DFT results

Task: estimate the r²SCAN result for V3WRe5Al (space group P4mm).
Answer: bulk modulus 291 GPa

Task: estimate the r²SCAN+rVV10 result for BiLa3O (space group #221).
Answer: bulk modulus 78 GPa

Q: What does r²SCAN give for SnCu4Mg (space group #216)?
A: The bulk modulus is 116 GPa.

Q: What does r²SCAN+rVV10 give for Zr(CO3)(OH)2 (space group #4)?
A: The bulk modulus is 98 GPa.

Q: What does r²SCAN+rVV10 give for zinc-blende mercuric selenide (space group #216)?
A: The bulk modulus is 53 GPa.
Measurements on it find a bulk modulus of 48.3 GPa.

Q: What does r²SCAN+U give for Bi3LuO6 (space group #11)?
A: The bulk modulus is 41 GPa.

Q: What does r²SCAN give for Mg4CuO5 (space group #139)?
A: The bulk modulus is 173 GPa.

Task: estimate the r²SCAN result for Al3Y4Sr4Ba4SiO17N2F (space group #8).
Answer: bulk modulus 114 GPa

Task: estimate the r²SCAN result for VTiAlO4 (space group #74).
Answer: bulk modulus 209 GPa

Q: What does r²SCAN give for Mn5Pd2 (space group Immm)?
A: The bulk modulus is 107 GPa.

Task: estimate the r²SCAN result for aluminium tantalate (AlTaO4) (space group #152).
Answer: bulk modulus 5 GPa

Q: What does r²SCAN give for V13O14 (space group #2)?
A: The bulk modulus is 185 GPa.

Q: What does r²SCAN+rVV10 give for CsNaC14Bi6 (space group #168)?
A: The bulk modulus is 58 GPa.

Task: estimate the r²SCAN result for Zr5Si3N (space group #193).
Answer: bulk modulus 158 GPa

Q: What does r²SCAN give for ZrCuRbS3 (space group #11)?
A: The bulk modulus is 41 GPa.

Q: What does r²SCAN give for Al2Sc2Si2C5 (space group #166)?
A: The bulk modulus is 180 GPa.